Calculated properties

hcp Pb in P63/mmc, (0001) surface, 17.5 Å film; PBE; surface energy σ: 0.25 J/m^2; vs experiment: Pb (fcc, Fm-3m): mean surface energy 0.56 J/m²